Computed values

B₇N₅P₂ (space group R3m, No. 160), biaxial ε_∥ = +1.5%, (112̄0) plane | SevenNet-0 (machine-learned potential) | elastic strain energy: 5.474 meV/atom | direction-averaged in-plane stress σ_ip (positive for tension): 7.484 GPa
MgZn₂Cl₆ (space group C2/m, No. 12), biaxial ε_∥ = -1.5%, (001) plane | rVV10 | elastic strain energy: 1.670 meV/atom | direction-averaged in-plane stress σ_ip (positive for tension): -0.820 GPa
1T-PtS2 (space group P-3m1), +3% biaxial strain in the (10-10) plane, other dimensions held | rVV10 | elastic strain energy: 13.38 meV/atom | direction-averaged in-plane stress σ_ip (positive for tension): 3.787 GPa
NaYSSe (space group R3m, No. 160), sheared by +1.5% between the [0001] and [11̄00] axes | SevenNet-l3i5 (machine-learned potential) | elastic strain energy: 0.298 meV/atom | shear stress τ: 0.261 GPa
C₁₆H₄Cl₄N₄ (space group P1̄, No. 2), biaxial ε_∥ = +0.5%, (010) plane | rVV10 | elastic strain energy: 0.027 meV/atom | direction-averaged in-plane stress σ_ip (positive for tension): 0.071 GPa
Hg₃Be₅S₇Se (space group P3m1, No. 156), biaxial ε_∥ = +0.8%, (101̄0) plane | DFT-r2SCAN | elastic strain energy: 1.115 meV/atom | direction-averaged in-plane stress σ_ip (positive for tension): 1.248 GPa
ordered GaAs₀.₅Sb₀.₅ (space group R3m, No. 160), biaxial ε_∥ = +1%, (101̄0) plane | MACE-MPA-0 (machine-learned potential) | elastic strain energy: 1.598 meV/atom | direction-averaged in-plane stress σ_ip (positive for tension): 0.951 GPa
SnGe4Si7 (space group Cm), -3% biaxial strain in the (010) plane | DFT (LDA) | elastic strain energy: 22.91 meV/atom | direction-averaged in-plane stress σ_ip (positive for tension): -5.575 GPa
Na2Al2As3 (space group P21/c), +2.4% biaxial strain in the (010) plane | DFT-PBEsol | elastic strain energy: 5.714 meV/atom | direction-averaged in-plane stress σ_ip (positive for tension): 1.628 GPa
Pb₇SnS₆Se₂ (space group C2/m, No. 12), biaxial ε_∥ = -0.5%, (100) plane | DFT-r2SCAN | elastic strain energy: 0.381 meV/atom | direction-averaged in-plane stress σ_ip (positive for tension): -0.415 GPa
TiAu₄ (space group I4/m, No. 87), biaxial ε_∥ = -1%, (001) plane | optPBE-vdW | elastic strain energy: 0.984 meV/atom | direction-averaged in-plane stress σ_ip (positive for tension): -0.897 GPa
BiAs2InSe2Te4 (space group Pm), -1.5% biaxial strain in the (001) plane | r2SCAN+rVV10 | elastic strain energy: 3.321 meV/atom | direction-averaged in-plane stress σ_ip (positive for tension): -1.189 GPa
C₁₄H₁₄N₄O₄ (space group P1̄, No. 2), biaxial ε_∥ = +3%, (001) plane | r2SCAN+rVV10 | elastic strain energy: 0.895 meV/atom | direction-averaged in-plane stress σ_ip (positive for tension): 0.469 GPa
wurtzite ZnPo, biaxial ε_∥ = +1%, (0001) plane | DFT-PBEsol | elastic strain energy: 1.649 meV/atom | direction-averaged in-plane stress σ_ip (positive for tension): 0.839 GPa
Cd3In2Al (space group Cmmm), -2.4% biaxial strain in the (001) plane | DFT-PBEsol (remark: doubtful) | elastic strain energy: 9.124 meV/atom
vysotskite (PdS) (space group P42/m), +1.2% uniaxial strain along [100] | SevenNet-l3i5 (machine-learned potential) | elastic strain energy: 0.478 meV/atom | uniaxial stress (tension positive): 0.728 GPa